1. amorphous-phase InGaZnO₄, O atom (bonded to 2 In and 1 Zn; 2.91 Å from the defect) at an O vacancy holding two H (charge +2; as one H on metal and a hydroxyl; the missing O was bonded to 3 In and 1 Zn; nearest metals In at 2.0 Å, In at 2.3 Å, In at 2.4 Å, Zn at 2.4 Å and Zn at 3.0 Å): HSE06 on r²SCAN geometries (remark: such values missed their lab check; a learned potential made the glass) quadrupole coupling C_Q of ¹⁷O 5.36 MHz